Simulation summary

We ran r²SCAN on La2YMgC (P4/mmm) and found that its avg. Bader charge (La) is 1.08 e, its avg. Bader charge (Y) is 1.28 e, its avg. Bader charge (Mg) is -1.27 e and its avg. Bader charge (C) is -2.18 e. We ran r²SCAN on La3Al3Si2 (Cmcm) and found that its Re(ε) at 633 nm is 1.1 and its imaginary part of the dielectric function at 633 nm is 17. We ran r²SCAN on Y2BiF11 (No. 72) and found that its main component Vzz of the EFG tensor at Y is -15.9 ×10²¹ V/m², its quadrupole asymmetry parameter for yttrium is 0.99, its main component Vzz of the EFG tensor at Bi is 13.9 ×10²¹ V/m², its quadrupole asymmetry parameter for bismuth is 0.01, its unsigned quadrupole coupling constant (QCC) of Bi is 142 MHz and its highest ν_NQR(Bi) is 23.6 MHz. When ScHf2Al6 (No. 191) is calculated with r²SCAN, the atomic volume is 18 Å^3/atom.